formula & method & remark & result \\
\hline
orthorhombic La$_4$O$_4$Se$_3$(100) covered by cubic PbS(100) & r2SCAN+rVV10 with HSE06 band edges & - & valence offset (film less substrate) 1.15 eV \\
Fm-3m CaTe(100) on P-3m1 CaCd2Sb2(10-11) & r2SCAN+rVV10 & - & work of separation 0.55 J/m²; shortest distance across 2.92 Å; interface dipole -0.40 eV \\
orthorhombic KAuO$_2$(011)/rhombohedral CrGeTe$_3$(0001) & r2SCAN+rVV10 & - & work of separation 0.34 J/m²; shortest distance across 3.49 Å; interface dipole -0.14 eV \\
rhombohedral RbSmSe$_2$(11$\bar{2}$0)/triclinic In$_4$Sn$_3$O$_{12}$(001) & r2SCAN+rVV10 & - & work of separation 1.42 J/m²; shortest distance across 2.23 Å; interface dipole -0.96 eV \\
rhombohedral RbSmO$_2$(10$\bar{1}$4) covered by monoclinic SrBi$_2$O$_4$(100) & r2SCAN+rVV10 with HSE06 band edges & 4f levels left out & valence offset (film less substrate) -0.22 eV; conduction offset (film less substrate) -1.57 eV \\
CaZr/a-ZrO$_2$ interface & r²SCAN & a learned potential made the glass & work function of the parted electrode 2.966 eV; unrelaxed work of separation 3.605 J/m² \\
NbTc/a-HfO$_2$ interface & r2SCAN with HSE06 band edges & a learned potential made the glass; doubtful & hole barrier 4.063 eV \\
P-4m2 Ga2AsP(112) [zincblende (110)] on P21/c La2Si2O7(011) & r2SCAN+rVV10 with HSE06 band edges & - & valence offset (film less substrate) 2.77 eV; conduction offset (film less substrate) -2.42 eV \\
SiC(110) [F$\bar{4}$3m] covered by cubic SrTiO$_3$(110) & r2SCAN+rVV10 with HSE06 band edges & - & valence offset (film less substrate) -2.21 eV; conduction offset (film less substrate) -1.10 eV \\
crystalline W$_3$TiN$_4$/a-HfO$_2$ interface, with 4.5 interfacial O atoms per nm² & r2SCAN with HSE06 band edges & a learned potential made the glass; doubtful & hole barrier 3.351 eV \\
CdS$_{1-x}$Se$_x$ (x = 0.6875)/Cd$_{0.375}$Mg$_{0.625}$S$_{0.125}$Se$_{0.875}$, strained to InP (001) & HSE06+SOC & - & electron barrier from the first layer into the second 0.737 eV; hole barrier from the first layer into the second 0.385 eV; calculated first layer's gap 1.501 eV; calculated second layer's gap 2.622 eV \\
film of α-FeSi$_2$ on Si(001), with W segregated at the interface & r2SCAN with HSE06 band edges & this method failed its lab check & electron barrier 0.59 eV; hole barrier 0.53 eV \\